Relaxed structures from a DFT study of Cr on Mo's site at the ⟨100⟩ edge dislocation in Mo (Im-3m)

They can include metastable forms and reference structures, such as a clean host or a free molecule. Learned potentials proposed many of the starting structures, and made any amorphous part.

The defect in the dipole's cell (CrMo587), relaxed in PBEsol with the first 378 atoms held:
588
Lattice="33.1361 0 0 0.0801 30.9729 2.2131 0 0 8.8525" pbc="T T T"
Mo 2.434 0.115 2.214
Mo 15.677 0.063 2.215
Mo 5.752 0.269 2.214
Mo 12.323 0.321 2.215
Mo 9.05 0.395 2.215
Mo 23.997 1.814 2.214
Mo 20.755 1.873 2.214
Mo 27.247 1.895 2.215
Mo 30.522 2.029 2.214
Mo 17.471 2.063 2.214
Mo 0.67 2.172 2.214
Mo 3.99 2.324 2.214
Mo 14.122 2.3 2.215
Mo 7.349 2.524 2.214
Mo 10.694 2.629 2.215
Mo 22.416 4.029 2.215
Mo 25.617 4.036 2.215
Mo 19.206 4.133 2.215
Mo 28.83 4.128 2.214
Mo 15.973 4.303 2.215
Mo 32.056 4.253 2.214
Mo 2.166 4.386 2.214
Mo 5.458 4.538 2.214
Mo 12.685 4.525 2.216
Mo 8.857 4.796 2.215
Mo 24.039 6.228 2.215
Mo 20.884 6.273 2.215
Mo 27.196 6.273 2.215
Mo 17.724 6.394 2.215
Mo 30.359 6.372 2.214
Mo 0.39 6.494 2.215
Mo 3.573 6.622 2.215
Mo 11.289 6.626 2.218
Mo 14.548 6.554 2.215
Mo 6.757 6.777 2.215
Mo 19.416 8.543 2.215
Mo 22.511 8.459 2.215
Mo 25.614 8.457 2.215
Mo 28.721 8.528 2.214
Mo 31.82 8.642 2.214
Mo 16.344 8.687 2.215
Mo 1.76 8.773 2.214
Mo 13.34 8.846 2.216
Mo 4.787 8.926 2.214
Mo 7.712 9.121 2.216
Mo 10.466 9.086 2.216
Mo 21.018 10.728 2.215
Mo 24.078 10.677 2.214
Mo 27.144 10.715 2.214
Mo 30.202 10.817 2.214
Mo 17.98 10.856 2.215
Mo 0.104 10.951 2.214
Mo 14.979 11.032 2.215
Mo 3.113 11.105 2.214
Mo 12.019 11.245 2.215
Mo 6.087 11.284 2.215
Mo 9.059 11.44 2.216
Mo 31.664 13.139 2.214
Mo 1.531 13.295 2.214
Mo 13.554 13.409 2.215
Mo 4.524 13.46 2.214
Mo 7.526 13.598 2.215
Mo 10.556 13.59 2.215
Mo 33.128 15.487 2.214
Mo 2.993 15.645 2.214
Mo 6.005 15.781 2.215
Mo 9.036 15.83 2.215
Mo 12.066 15.757 2.214
Mo 1.456 17.835 2.215
Mo 4.477 17.969 2.215
Mo 10.555 18.044 2.214
Mo 7.514 18.054 2.215
Mo 2.918 20.157 2.215
Mo 5.977 20.26 2.215
Mo 9.043 20.297 2.214
Mo 1.3 22.333 2.214
Mo 4.4 22.446 2.214
Mo 7.506 22.517 2.214
Mo 10.61 22.515 2.213
Mo 2.761 24.602 2.214
Mo 5.925 24.702 2.214
Mo 9.081 24.747 2.214
Mo 1.064 26.721 2.214
Mo 4.29 26.847 2.214
Mo 7.504 26.938 2.214
Mo 10.705 26.945 2.214
Mo 32.45 28.802 2.214
Mo 2.599 28.945 2.214
Mo 5.874 29.08 2.214
Mo 12.366 29.101 2.214
Mo 9.124 29.161 2.214
Mo 30.687 30.859 2.214
Mo 0.778 0.038 4.427
Mo 4.091 0.192 4.427
Mo 13.983 0.196 4.428
Mo 7.407 0.346 4.428
Mo 10.68 0.395 4.428
Mo 22.375 1.824 4.427
Mo 25.617 1.842 4.427
Mo 19.115 1.961 4.427
Mo 28.881 1.958 4.428
Mo 32.161 2.1 4.427
Mo 2.322 2.247 4.427
Mo 15.801 2.174 4.428
Mo 5.661 2.414 4.427
Mo 12.339 2.514 4.428
Mo 9 2.595 4.428
Mo 24.013 4.018 4.428
Mo 20.811 4.069 4.428
Mo 27.222 4.077 4.428
Mo 17.583 4.215 4.428
Mo 30.44 4.188 4.428
Mo 0.538 4.319 4.428
Mo 14.342 4.405 4.428
Mo 3.791 4.456 4.427
Mo 7.144 4.661 4.428
Mo 10.455 4.899 4.429
Mo 22.459 6.238 4.428
Mo 25.615 6.241 4.428
Mo 19.301 6.326 4.428
Mo 28.774 6.317 4.427
Mo 31.938 6.432 4.428
Mo 16.128 6.475 4.428
Mo 1.97 6.557 4.427
Mo 12.932 6.615 4.43
Mo 5.148 6.69 4.428
Mo 8.415 6.878 4.427
Mo 24.06 8.447 4.428
Mo 20.96 8.493 4.428
Mo 27.167 8.486 4.428
Mo 17.872 8.609 4.428
Mo 30.271 8.582 4.427
Mo 0.225 8.705 4.427
Mo 3.281 8.844 4.428
Mo 14.824 8.769 4.429
Mo 11.86 8.926 4.429
Mo 6.259 9.002 4.428
Mo 9.098 9.301 4.43
Mo 22.546 10.692 4.428
Mo 25.611 10.685 4.427
Mo 19.496 10.786 4.428
Mo 28.675 10.76 4.427
Mo 16.474 10.94 4.428
Mo 31.725 10.88 4.427
Mo 1.613 11.026 4.427
Mo 13.495 11.123 4.428
Mo 4.602 11.191 4.428
Mo 7.555 11.398 4.428
Mo 10.557 11.389 4.429
Mo 30.156 13.068 4.427
Mo 0.031 13.216 4.427
Mo 15.046 13.31 4.428
Mo 3.028 13.378 4.427
Mo 6.022 13.54 4.428
Mo 12.062 13.508 4.428
Mo 9.043 13.622 4.428
Mo 31.628 15.407 4.428
Mo 1.492 15.567 4.427
Mo 4.498 15.715 4.428
Mo 7.518 15.821 4.428
Mo 10.553 15.811 4.428
Mo 33.089 17.759 4.428
Mo 2.965 17.906 4.428
Mo 5.994 18.022 4.428
Mo 12.071 18.002 4.427
Mo 9.035 18.062 4.428
Mo 1.396 20.094 4.428
Mo 4.446 20.214 4.428
Mo 7.51 20.289 4.427
Mo 10.575 20.283 4.427
Mo 2.85 22.392 4.428
Mo 5.954 22.488 4.427
Mo 9.06 22.527 4.427
Mo 1.182 24.542 4.427
Mo 4.346 24.657 4.427
Mo 7.506 24.734 4.427
Mo 10.661 24.736 4.427
Mo 32.583 26.655 4.427
Mo 2.68 26.786 4.427
Mo 5.898 26.898 4.427
Mo 12.31 26.905 4.427
Mo 9.107 26.956 4.427
Mo 0.96 28.874 4.427
Mo 4.24 29.016 4.427
Mo 14.005 29.014 4.428
Mo 7.503 29.132 4.427
Mo 10.745 29.151 4.428
Mo 29.029 30.782 4.428
Mo 32.342 30.936 4.427
Mo 2.434 0.115 6.641
Mo 15.677 0.063 6.641
Mo 5.753 0.269 6.64
Mo 12.323 0.321 6.641
Mo 9.05 0.395 6.641
Mo 23.997 1.814 6.641
Mo 20.755 1.873 6.64
Mo 27.247 1.895 6.641
Mo 30.522 2.029 6.641
Mo 17.471 2.063 6.641
Mo 0.67 2.172 6.641
Mo 3.99 2.324 6.64
Mo 14.122 2.3 6.641
Mo 7.349 2.524 6.641
Mo 10.694 2.629 6.641
Mo 22.416 4.029 6.641
Mo 25.617 4.036 6.641
Mo 19.206 4.133 6.641
Mo 28.83 4.128 6.641
Mo 15.973 4.303 6.641
Mo 32.056 4.253 6.641
Mo 2.166 4.386 6.641
Mo 5.458 4.538 6.64
Mo 12.685 4.525 6.642
Mo 8.857 4.797 6.641
Mo 24.039 6.228 6.641
Mo 20.884 6.273 6.641
Mo 27.196 6.273 6.641
Mo 17.724 6.394 6.641
Mo 30.359 6.372 6.64
Mo 0.39 6.494 6.641
Mo 3.573 6.622 6.641
Mo 11.289 6.626 6.643
Mo 14.548 6.554 6.642
Mo 6.757 6.777 6.641
Mo 19.416 8.543 6.641
Mo 22.511 8.459 6.641
Mo 25.614 8.457 6.641
Mo 28.721 8.528 6.641
Mo 31.82 8.642 6.64
Mo 16.344 8.687 6.642
Mo 1.76 8.773 6.64
Mo 13.34 8.846 6.643
Mo 4.787 8.926 6.641
Mo 7.712 9.121 6.642
Mo 10.466 9.086 6.643
Mo 21.018 10.728 6.641
Mo 24.078 10.677 6.641
Mo 27.144 10.715 6.64
Mo 30.202 10.817 6.64
Mo 17.98 10.856 6.641
Mo 0.104 10.951 6.64
Mo 14.979 11.032 6.641
Mo 3.113 11.105 6.64
Mo 12.019 11.245 6.641
Mo 6.087 11.284 6.641
Mo 9.059 11.44 6.642
Mo 31.664 13.139 6.64
Mo 1.531 13.295 6.64
Mo 13.554 13.409 6.641
Mo 4.524 13.46 6.64
Mo 7.526 13.598 6.641
Mo 10.556 13.59 6.641
Mo 33.128 15.487 6.64
Mo 2.993 15.645 6.641
Mo 6.005 15.781 6.641
Mo 9.036 15.83 6.641
Mo 12.066 15.757 6.641
Mo 1.456 17.835 6.641
Mo 4.477 17.969 6.641
Mo 10.555 18.044 6.64
Mo 7.514 18.054 6.641
Mo 2.918 20.157 6.641
Mo 5.977 20.26 6.641
Mo 9.043 20.297 6.64
Mo 1.3 22.333 6.641
Mo 4.4 22.446 6.641
Mo 7.506 22.517 6.64
Mo 10.61 22.515 6.64
Mo 2.761 24.602 6.641
Mo 5.925 24.702 6.64
Mo 9.081 24.747 6.64
Mo 1.064 26.721 6.64
Mo 4.29 26.847 6.64
Mo 7.504 26.938 6.64
Mo 10.705 26.945 6.64
Mo 32.45 28.802 6.641
Mo 2.599 28.945 6.64
Mo 5.874 29.08 6.64
Mo 12.366 29.101 6.641
Mo 9.124 29.161 6.64
Mo 30.687 30.859 6.641
Mo 0.778 0.038 8.854
Mo 4.091 0.192 8.854
Mo 13.983 0.196 8.854
Mo 7.407 0.346 8.854
Mo 10.68 0.395 8.855
Mo 22.375 1.824 8.854
Mo 25.617 1.842 8.854
Mo 19.115 1.961 8.854
Mo 28.881 1.958 8.855
Mo 32.161 2.1 8.854
Mo 2.322 2.247 8.854
Mo 15.801 2.174 8.855
Mo 5.661 2.414 8.854
Mo 12.339 2.514 8.855
Mo 9 2.595 8.855
Mo 24.013 4.018 8.855
Mo 20.811 4.069 8.854
Mo 27.222 4.077 8.854
Mo 17.583 4.215 8.854
Mo 30.44 4.188 8.854
Mo 0.538 4.319 8.854
Mo 14.341 4.405 8.855
Mo 3.791 4.456 8.854
Mo 7.144 4.661 8.855
Mo 10.456 4.897 8.856
Mo 22.459 6.238 8.855
Mo 25.615 6.241 8.855
Mo 19.301 6.326 8.855
Mo 28.774 6.317 8.854
Mo 31.938 6.432 8.855
Mo 16.128 6.475 8.855
Mo 1.97 6.557 8.854
Mo 12.932 6.615 8.857
Mo 5.148 6.69 8.855
Mo 8.415 6.878 8.854
Mo 24.06 8.447 8.855
Mo 20.96 8.493 8.855
Mo 27.167 8.486 8.854
Mo 17.872 8.609 8.855
Mo 30.271 8.582 8.854
Mo 0.225 8.705 8.854
Mo 3.281 8.844 8.854
Mo 14.824 8.769 8.856
Mo 11.86 8.926 8.856
Mo 6.259 9.002 8.855
Mo 9.098 9.301 8.856
Mo 22.546 10.692 8.854
Mo 25.611 10.685 8.854
Mo 19.496 10.786 8.855
Mo 28.675 10.76 8.854
Mo 16.474 10.94 8.855
Mo 31.725 10.88 8.854
Mo 1.613 11.026 8.854
Mo 13.495 11.123 8.855
Mo 4.602 11.192 8.854
Mo 7.555 11.398 8.854
Mo 10.557 11.389 8.855
Mo 30.156 13.068 8.854
Mo 0.031 13.216 8.854
Mo 15.046 13.31 8.855
Mo 3.028 13.378 8.854
Mo 6.022 13.54 8.855
Mo 12.062 13.508 8.855
Mo 9.043 13.622 8.855
Mo 31.628 15.407 8.854
Mo 1.492 15.567 8.854
Mo 4.498 15.715 8.855
Mo 7.518 15.821 8.855
Mo 10.553 15.811 8.854
Mo 33.089 17.759 8.855
Mo 2.965 17.906 8.854
Mo 5.994 18.022 8.855
Mo 12.071 18.002 8.854
Mo 9.035 18.062 8.854
Mo 1.396 20.094 8.855
Mo 4.446 20.214 8.854
Mo 7.51 20.289 8.854
Mo 10.575 20.283 8.854
Mo 2.85 22.392 8.854
Mo 5.954 22.488 8.854
Mo 9.06 22.527 8.854
Mo 1.182 24.542 8.854
Mo 4.346 24.657 8.854
Mo 7.506 24.734 8.854
Mo 10.661 24.736 8.853
Mo 32.583 26.655 8.854
Mo 2.68 26.786 8.854
Mo 5.898 26.898 8.854
Mo 12.31 26.905 8.854
Mo 9.107 26.956 8.854
Mo 0.96 28.874 8.854
Mo 4.24 29.016 8.854
Mo 14.005 29.014 8.854
Mo 7.503 29.132 8.854
Mo 10.745 29.151 8.854
Mo 29.029 30.782 8.854
Mo 32.342 30.936 8.854
Mo 22.571 12.929 2.214
Mo 25.611 12.928 2.214
Mo 19.543 13.032 2.215
Mo 28.644 13.011 2.214
Mo 16.538 13.206 2.215
Mo 21.06 15.206 2.214
Mo 24.092 15.15 2.214
Mo 27.115 15.214 2.214
Mo 30.125 15.338 2.214
Mo 18.054 15.377 2.214
Mo 15.064 15.579 2.214
Mo 22.569 17.378 2.214
Mo 25.589 17.407 2.214
Mo 19.559 17.534 2.213
Mo 28.587 17.536 2.215
Mo 31.583 17.685 2.215
Mo 16.575 17.752 2.214
Mo 13.578 17.935 2.214
Mo 24.049 19.58 2.214
Mo 21.088 19.675 2.213
Mo 27.005 19.739 2.214
Mo 18.13 19.921 2.213
Mo 29.989 19.88 2.215
Mo 33.009 20.025 2.215
Mo 15.135 20.117 2.213
Mo 12.101 20.248 2.214
Cr 22.568 21.638 2.213
Mo 25.314 21.957 2.214
Mo 19.789 22.08 2.212
Mo 28.295 22.071 2.214
Mo 31.345 22.203 2.215
Mo 16.778 22.281 2.213
Mo 13.708 22.435 2.213
Mo 21.949 24.023 2.211
Mo 26.349 24.256 2.215
Mo 18.611 24.398 2.213
Mo 29.549 24.354 2.214
Mo 32.729 24.478 2.214
Mo 15.417 24.58 2.213
Mo 12.243 24.705 2.214
Mo 23.92 26.07 2.215
Mo 20.605 26.35 2.213
Mo 27.705 26.449 2.215
Mo 30.957 26.588 2.214
Mo 17.198 26.654 2.214
Mo 13.933 26.841 2.214
Mo 22.397 28.402 2.214
Mo 25.723 28.407 2.214
Mo 19.047 28.646 2.213
Mo 29.142 28.656 2.215
Mo 15.671 28.902 2.214
Mo 24.071 30.569 2.214
Mo 20.792 30.674 2.214
Mo 27.358 30.695 2.215
Mo 17.445 30.903 2.214
Mo 24.091 12.916 4.427
Mo 21.054 12.968 4.428
Mo 27.129 12.963 4.427
Mo 18.037 13.112 4.427
Mo 22.575 15.163 4.427
Mo 25.607 15.169 4.428
Mo 19.554 15.28 4.428
Mo 28.622 15.274 4.427
Mo 16.558 15.479 4.427
Mo 13.565 15.674 4.428
Mo 21.058 17.442 4.425
Mo 24.082 17.368 4.427
Mo 27.09 17.467 4.427
Mo 18.068 17.643 4.426
Mo 30.085 17.609 4.428
Mo 15.08 17.852 4.427
Mo 22.567 19.564 4.424
Mo 25.533 19.645 4.425
Mo 19.611 19.804 4.426
Mo 28.496 19.806 4.428
Mo 16.639 20.026 4.427
Mo 31.496 19.954 4.427
Mo 13.622 20.191 4.426
Mo 23.941 21.811 4.357
Mo 21.24 21.937 4.392
Mo 26.812 22.01 4.423
Mo 29.815 22.137 4.426
Mo 18.296 22.182 4.424
Mo 32.888 22.269 4.428
Mo 15.25 22.366 4.426
Mo 12.163 22.485 4.427
Mo 20.221 24.274 4.415
Mo 24.694 24.25 4.447
Mo 27.967 24.295 4.428
Mo 31.148 24.415 4.428
Mo 17.023 24.494 4.426
Mo 13.831 24.652 4.426
Mo 22.306 26.2 4.415
Mo 26.049 26.357 4.43
Mo 18.874 26.538 4.422
Mo 29.345 26.523 4.428
Mo 15.562 26.755 4.426
Mo 24.082 28.334 4.426
Mo 20.74 28.505 4.422
Mo 27.47 28.568 4.428
Mo 30.806 28.731 4.428
Mo 17.351 28.783 4.426
Mo 22.44 30.598 4.427
Mo 25.709 30.609 4.428
Mo 19.127 30.783 4.425
Mo 22.571 12.929 6.641
Mo 25.611 12.927 6.64
Mo 19.542 13.03 6.641
Mo 28.644 13.011 6.64
Mo 16.538 13.206 6.641
Mo 21.059 15.208 6.64
Mo 24.091 15.151 6.64
Mo 27.115 15.214 6.64
Mo 30.125 15.338 6.641
Mo 18.053 15.376 6.64
Mo 15.064 15.579 6.64
Mo 22.57 17.378 6.64
Mo 25.59 17.408 6.641
Mo 19.56 17.535 6.64
Mo 28.587 17.536 6.641
Mo 31.584 17.685 6.641
Mo 16.576 17.753 6.64
Mo 13.578 17.935 6.64
Mo 24.06 19.569 6.64
Mo 21.081 19.667 6.639
Mo 27.011 19.733 6.641
Mo 18.129 19.923 6.639
Mo 29.991 19.881 6.641
Mo 33.01 20.024 6.641
Mo 15.135 20.117 6.639
Mo 12.101 20.248 6.64
Mo 22.625 21.762 6.639
Mo 25.353 21.928 6.641
Mo 19.775 22.087 6.638
Mo 28.3 22.069 6.641
Mo 31.345 22.203 6.641
Mo 16.776 22.282 6.639
Mo 13.709 22.435 6.64
Mo 21.834 24.164 6.638
Mo 26.346 24.247 6.642
Mo 18.598 24.401 6.639
Mo 29.549 24.351 6.641
Mo 32.729 24.478 6.641
Mo 15.415 24.58 6.639
Mo 12.243 24.705 6.64
Mo 23.897 26.074 6.641
Mo 20.544 26.389 6.639
Mo 27.706 26.448 6.641
Mo 30.958 26.587 6.641
Mo 17.194 26.656 6.64
Mo 13.932 26.841 6.64
Mo 22.392 28.401 6.64
Mo 25.722 28.405 6.641
Mo 19.034 28.656 6.64
Mo 29.142 28.656 6.641
Mo 15.67 28.902 6.641
Mo 24.071 30.569 6.64
Mo 20.791 30.674 6.64
Mo 27.357 30.696 6.641
Mo 17.444 30.903 6.64
Mo 24.694 24.25 8.837
Mo 24.091 12.916 8.854
Mo 21.054 12.968 8.854
Mo 27.129 12.963 8.853
Mo 18.037 13.112 8.854
Mo 22.575 15.163 8.854
Mo 25.607 15.169 8.853
Mo 19.554 15.28 8.853
Mo 28.622 15.274 8.854
Mo 16.558 15.479 8.854
Mo 13.565 15.674 8.854
Mo 21.058 17.442 8.853
Mo 24.082 17.368 8.854
Mo 27.089 17.467 8.854
Mo 18.068 17.643 8.853
Mo 30.085 17.609 8.854
Mo 15.08 17.852 8.853
Mo 22.567 19.564 8.856
Mo 25.533 19.645 8.857
Mo 19.611 19.804 8.852
Mo 28.496 19.806 8.854
Mo 16.638 20.027 8.852
Mo 31.496 19.954 8.854
Mo 13.622 20.191 8.853
Mo 23.94 21.811 8.923
Mo 21.24 21.937 8.884
Mo 26.811 22.01 8.859
Mo 29.815 22.137 8.856
Mo 18.296 22.182 8.853
Mo 32.888 22.268 8.854
Mo 15.25 22.366 8.853
Mo 12.164 22.485 8.853
Mo 20.221 24.275 8.861
Mo 27.967 24.295 8.854
Mo 31.148 24.415 8.854
Mo 17.023 24.494 8.853
Mo 13.831 24.652 8.853
Mo 22.307 26.2 8.864
Mo 26.048 26.357 8.852
Mo 18.874 26.538 8.857
Mo 29.345 26.523 8.854
Mo 15.562 26.755 8.854
Mo 24.082 28.334 8.855
Mo 20.74 28.505 8.857
Mo 27.47 28.567 8.855
Mo 30.806 28.731 8.854
Mo 17.351 28.783 8.855
Mo 22.44 30.598 8.854
Mo 25.709 30.609 8.853
Mo 19.127 30.783 8.855
